First-principles data

Task: estimate the DFT (r2SCAN) result for wurtzite GaN with Y on 16.7% of the cation sites ((0001) film at +1% biaxial strain, one quasi-random Ga40Y8N48 cell) (remark: not checked against measurements).
Answer: longitudinal sound speed along c at open circuit 7.04 km/s

Task: estimate the transition-state theory on r2SCAN-D4//PBE0-D3(BJ) result for the gas-phase reaction Co(EtCp)2 + H2 → Co(EtCp)H + EtCpH (remark: not checked against measurements; the saddle lies below the separated products; the functionals disagree widely; a ground state's spin is unsure; the products need a change of spin; oxidative addition wasn't searched).
Answer: log10 of the rate per molecule in s⁻¹ under 100 Pa of the co-reactant (200 °C) -10.2, log10 of the rate per molecule in s⁻¹ under 100 Pa of the co-reactant (300 °C) -7.7 and log10 of the rate per molecule in s⁻¹ under 100 Pa of the co-reactant (400 °C) -6.0

Q: What does ωB97M-V//ωB97X-D3(BJ) give for GeH(GeH$_{3}$)⁺ → GeH⁺ + GeH$_{3}$ (gas phase) (remark: not checked against measurements)?
A: The dissociation energy at 0 K is 1.80 eV.

Q: What does DFT (r2SCAN) give for m-phase Hf$_{0.5}$Zr$_{0.5}$O$_{2}$ (P21/c) with a silicon content of 9.38% of all cations (stress-free, Zr$_{15}$Hf$_{14}$Si$_{3}$O$_{64}$ SQS supercell, one configuration) (remark: not checked against measurements; the monoclinic phase is strongly distorted)?
A: The mean optical permittivity is 4.57.

Q: What does rev-vdW-DF2 on r2SCAN+rVV10 geometries give for the reaction Si-O + H2O → Si-OH + H-O of one molecule with one Si-O bond in organosilicate glass (SiCOH) with 25% of its bridges as Si-CH$_{2}$-Si (Si$_{32}$C$_{16}$O$_{48}$H$_{32}$ model) (scission of a representative 1.64 Å bond, with 2 O and 2 C around the attacked silicon and 2 Si subtending 131° at the leaving oxygen) (remark: not checked against measurements; the glass is a bond-switching model)?
A: The energy of the molecule beside the bond before it reacts (relative to the free gas and the empty glass) is -0.52 eV.

Task: estimate the scalar-relativistic CCSD(T) result for a single gas-phase pair of neutral Cl and Ca atoms (lowest state found, impact parameter b = 0, vs. E$_{cm}$) (remark: not checked against measurements; less sure, as one determinant describes the pair poorly).
Answer: distance of closest approach (at 1000 eV) 0.4585 Å

Task: estimate the harmonic transition-state theory on optB88-vdW//rev-vdW-DF2 result for the reaction N(CH3)2* → CH3NCH2* + H* on Al/Ir-terminated IrAl(110) (remark: the same calculation in rev-vdW-DF2 missed its lab check on barriers).
Answer: log10 of the forward rate constant in s⁻¹ (200 °C) 8.5, log10 of the forward rate constant in s⁻¹ (300 °C) 9.2, log10 of the forward rate constant in s⁻¹ (400 °C) 9.8 and log10 of the backward rate constant in s⁻¹ (300 °C, per site at unit coverages) 4.1

Task: estimate the r2SCAN+rVV10 result for acetic acid adsorbed on bare AlN(10-10) (coverage 1.08 per nm², intact) (remark: not checked against measurements; at best metastable, as a reacted form is lower in r2SCAN+rVV10).
Answer: adsorption energy (negative if bound) -2.29 eV

Task: estimate the r2SCAN+rVV10 result for Ruddlesden-Popper Sr$_{2}$TiO$_{4}$ with Ti-site Sn substitution (x = 2/4 per formula unit) (lowest arrangement found, stress-free, space group Cmmm, the ideal Ruddlesden-Popper cell's axes a ≤ b) (remark: this method missed its lab check; its symmetry isn't settled).
Answer: soft-mode frequency along a 111 cm-1, soft-mode frequency along b 111 cm-1, soft-mode frequency along c 198 cm-1, soft-mode share of the ionic permittivity along a 0.12, soft-mode share of the ionic permittivity along b 0.12 and soft-mode share of the ionic permittivity along c 0.27

Task: estimate the r2SCAN-D4//ωB97X-D3(BJ) result for the gas-phase ion-pair formation e⁻ + AlF3(py) → AlF3⁻ + pyridine⁺ + e⁻ (py: pyridine) (remark: not checked against measurements).
Answer: thermochemical threshold energy at 0 K 9.64 eV

Q: What does r2SCAN+rVV10 give for perovskite-type NaTaO$_{3}$ ((001) epilayer, -1% equibiaxial strain, Pnma, pseudocubic axes chosen so that a ≤ b) (remark: not checked against measurements)?
A: The lattice constant a is 3.829 Å, the lattice constant b is 3.829 Å, the lattice constant c is 3.890 Å, the volume per formula unit is 57.02 Å³ and the mean bond angle at the anions that join octahedra is 154.3 degrees.

Q: What does optB88-vdW//r2SCAN+rVV10 give for the reaction C2F3O2* + H2O → CF3COOH + OH* at a full inhibitor layer of CF3COOH (bound by CF3COOH + NH2* → C2O2F3* + NH3; 3.4 per nm²) on amorphous Si$_{3}$N$_{4}$ with 4.3 NH$_{2}$ and 4.3 NH per 100 Å² of surface (1.16 nm² supercell) (remark: r2SCAN+rVV10 missed its lab check on layers' densities and losses; its edge-sharing tetrahedra may be unusually reactive; one patch of a glass that a learned potential made; the slab has a lower form)?
A: The reaction energy (from the separated reactants to the adsorbed products) is -0.81 eV, the reaction energy (from the separated reactants to the separated products) is 0.05 eV and the desorption energy of the gaseous product is 0.86 eV.

Task: estimate the r2SCAN+rVV10 result for the reaction 1/2 H2(g) → H(surface) on clean Mo(110) surface after uptake of 3.6 H atoms/nm² (0.84 nm² surface cell) (remark: this method missed its lab check).
Answer: mean reaction energy (from zero up to this coverage) -0.83 eV and mean reaction energy (from 1.2 per nm² up to this coverage) -0.84 eV

Task: estimate the rev-vdW-DF2 result for the reaction Ru(tmm)(CO)3* → Ru(CH2C(CH)CH2)(CO)3* + H* on Ru(0001) precovered with 7.5 NH per nm² (1.59 nm² cell, tmm: trimethylenemethane).
Answer: C-H distance in the transition state (breaking bond) 1.73 Å, magnitude of the transition state's imaginary frequency (rigid slab) 563 cm-1, net Bader charge on the adsorbate in the transition state -1.47 e and zero-point correction to the forward barrier -0.11 eV

Task: estimate the B2GP-PLYP-D3(BJ)//ωB97X-D3(BJ) result for the gas-phase ion-pair formation e⁻ + CuCp(NCMe) → CuCp⁻ + MeCN⁺ + e⁻ (NCMe: acetonitrile) (remark: not checked against measurements; a structure keeps a stray imaginary mode).
Answer: thermochemical threshold energy at 0 K 12.90 eV

Q: What does r2SCAN+rVV10//rev-vdW-DF2 give for Al(CH$_{3}$) overlayer on CoAl(110) with both Al and Co exposed (surface cell area 0.91 nm²) (remark: not checked against measurements; the slab's lower magnetic state isn't used)?
A: The mean formation energy per adsorbate (1.1 per nm², against Al(s), CH4(g) and H2(g)) is -1.01 eV, the mean formation energy per adsorbate (2.2 per nm², against Al(s), CH4(g) and H2(g)) is -1.08 eV, the mean formation energy per adsorbate (3.3 per nm², against Al(s), CH4(g) and H2(g)) is -1.08 eV, the mean formation energy per adsorbate (4.4 per nm², against Al(s), CH4(g) and H2(g)) is -1.12 eV, the mean formation energy per adsorbate (6.6 per nm², against Al(s), CH4(g) and H2(g)) is -1.10 eV and the mean formation energy per adsorbate (7.7 per nm², against Al(s), CH4(g) and H2(g)) is -1.02 eV.

Task: estimate the binary-encounter-Bethe (BEB) theory on Hartree-Fock orbitals with an ωB97M-V threshold result for gaseous InMe2(PH3) (name: dimethyl(phosphine)indium) (remark: not checked against measurements).
Answer: total electron-impact ionization cross section at 50 eV 15.1 Å², total electron-impact ionization cross section at 70 eV 15.6 Å², total electron-impact ionization cross section at 100 eV 14.9 Å², total electron-impact ionization cross section at 200 eV 11.6 Å², total electron-impact ionization cross section at 500 eV 6.77 Å² and total electron-impact ionization cross section at 1000 eV 4.11 Å²

Task: estimate the HSE06 ΔSCF result for an O atom (bonded to 1 Si at 1.66 Å and 2 Hf at 2.06 to 2.32 Å; 2.9 Å from the defect's centre; 0.2 Å into the amorphous SiO2 from the interface) at interstitial O (charge -2; 0.6 Å into the amorphous SiO2 from the interface) in a stack of o-HfO$_{2}$(100) on a-SiO$_{2}$ (remark: atoms' shifts narrowly missed their lab check; one small model of the interface).
Answer: core-level O 1s binding-energy shift (relative to the same atom without the defect) -0.56 eV

Task: estimate the ωB97M(2)//PBE0-D3(BJ) result for the gas-phase reaction TiCp(NMe2)3 + H2 → TiH(NMe2)3 + CpH (remark: not checked against measurements).
Answer: reaction enthalpy at 298 K 157.4 kJ/mol

Q: What does TASK on r2SCAN geometries give for 4H-SiC (P63mc) with B on 1.56% of the Si sites (7.6×10²⁰ cm⁻³) (periodic array of neutral dopants, site beside 4 C (hexagonal), at the undoped r2SCAN lattice, site symmetry 3m, no spin-orbit coupling) (remark: the same calculation in HSE06 missed its lab check; another form is close in energy, and other methods may prefer it)?
A: The calculated change in the band gap on doping (between the host-like band edges) is -0.041 eV.

Task: estimate the LAK on r2SCAN geometries result for a Zn atom (neighbours O at 1.92, 1.97 and 2.00 Å; H at 1.65 Å; nearest metal Zn at 2.78 Å; 1.65 Å from the defect) at an O vacancy holding two H (charge 0; as two H on metals; the missing O was bonded to 1 Ga and 2 Zn; nearest metals Ga at 1.8 Å, Zn at 2.0 Å, Zn at 2.8 Å, In at 2.9 Å and Ga at 3.7 Å) in low-density amorphous InGaZnO$_{4}$ (4.75 g/cm³) (remark: such values missed their lab check; a learned potential made the glass).
Answer: quadrupole coupling C_Q of ⁶⁷Zn 20.8 MHz and field-gradient asymmetry η 0.58

Task: estimate the DFT (r2SCAN) result for 4H-SiC (P63mc) with a substitutional As concentration of 3.0×10²¹/cm³ (6.25% of Si lattice sites) (periodic supercell, dopant charge state q = 0, k site next to 4 C, undoped r2SCAN cell parameters, site point group 3m, SOC not included) (remark: the same calculation in HSE06 missed its lab check; another form is close in energy, and other methods may prefer it; the Fermi level is uncertain).
Answer: Fermi level above the valence band edge 2.949 eV

Q: What does transition-state theory on rev-vdW-DF2//r2SCAN+rVV10 give for the reaction RuO4 → RuO4 (which only trades O with the surface, and is left with no bond to it) on a-SiO$_{2}$ surface terminated by 4.1 Si-CH$_{3}$ nm⁻² (cell footprint 1.45 nm², gas pressure set to 10 Pa) (remark: this method missed its lab check on sticking probabilities; a lower path may exist; a lower, reacted state exists; may include the release of crowding strain; one patch of a glass that a learned potential made; the saddle may be that of another motion; the slab may have a lower form; with estimated vibrations)?
A: The log10 of the rate constant of the reaction from the adsorbed state in s⁻¹ (250 °C) is -11.2.

Task: estimate the r2SCAN on r2SCAN+rVV10 geometries result for a surface Al atom (bonded to 4 O, and to O of the adsorbate; 2.4 Å below the adsorbate-free surface's top heavy atom) beside reacted CO2 (turned into CHO3 (with OH from the slab, on Al)) on a-Al$_{2}$O$_{3}$ (7.2 OH/nm²) (θ = 0.90 nm⁻²) (remark: one small patch, and a learned potential made the glass; the surface is metastable, as it has a lower form; other products may be lower).
Answer: Bader charge of Al (ground state) 2.51 e and Bader charge of Al (with the core hole, counting its charge) 2.96 e